First-principles data

At the r²SCAN+U level, NiBi2O6 [Pnnm] shows a bulk over shear modulus of 1.92, a longitudinal sound speed of 4.75 km/s, a transverse sound speed of 2.63 km/s, a mean sound speed of 2.93 km/s, a Debye temperature of 370 K and a minimum lattice thermal conductivity of 1.0 W/(m K).
According to r²SCAN+U, SnMn2LiO6 [P1] has a net spin moment (with spin-orbit coupling) of 7.00 μB per formula unit.
At the r²SCAN+rVV10 shifted to the HSE06 gap level, tetragonal SnK2Cl6 shows an onset of direct absorption at 1 per μm of 4.35 eV, a calculated onset above band gap of 0.32 eV, an onset of direct absorption at 10 per μm of 4.89 eV, a direct absorption at 589 nm of 0.00 per μm and an efficiency of an ideal solar cell 0.5 μm thick by direct absorption of 0.0 %.
At the r²SCAN level, VNi3Te2Se2 [Cmm2] shows a formation energy of -0.39 eV per atom.
According to r²SCAN+rVV10, BaAgCmTe3 [Cmcm] has a sizes of spin moments (with spin-orbit coupling, Cm) of 6.67 μB.
At the r²SCAN level, NpPbLi2O6 [R3] shows a volume of 12.0 Å³ per atom.
At the r²SCAN+rVV10 shifted to the HSE06 gap level, C24H16HgMn2N4S6Sb2 [P-1] shows a refractive index at 589 nm (at 39° from a) of 2.19, a refractive index at 589 nm (at 50° from c) of 2.37 and a refractive index at 589 nm (at 40° from c) of 2.55.
According to r²SCAN, ZnRhNb [P-62m] has a colour CIELAB (L*) of 81, a colour CIELAB (a*) of -1, a colour CIELAB (b*) of 4 and a colour CIELAB (C*) of 4.
At the r²SCAN+U+rVV10 level, RbCuMn2Cl8 [P-3] shows a field gradient Vzz (Rb) of 0.72 ×10²¹ V/m², a field gradient's asymmetry (Rb) of 0.00, a quadrupole coupling size (Rb) of 2.34 MHz, a highest NQR line (Rb) of 1.17 MHz, a field gradient Vzz (Cu) of -0.44 ×10²¹ V/m² and a field gradient's asymmetry (Cu) of 0.00.
At the r²SCAN level, Pt4Cu [I4/m] shows a volume of 14.6 Å³ per atom.
According to r²SCAN+rVV10, Tl2RbAsBr6 [R-3] has an electron effective mass of 1.30 electron masses.
According to r²SCAN+rVV10, Gd2SiAt2 [P-3m1] has an electron mass (in the ab plane) of 0.28 m_e and an electron mass (along c) of 1.8 m_e.